Simulation summary

formula; space group; method; remark; result
Nd2USe5; Pnma; r2SCAN+rVV10; 4f levels left out; calculated minimum direct band gap 0.30 eV
Pd9AgZn2; P4/mmm; r²SCAN; -; ⟨ε2^inter⟩ (800–2500 nm) 41
Na4Tl3CoO8; R-3m; r²SCAN; -; energy separation ΔE to the next valence band 0.00 eV
Mg2Au6Zn; P42/mnm; r²SCAN; -; "Re εr at 633 nm wavelength -20; Im(ε) at 633 nm 11"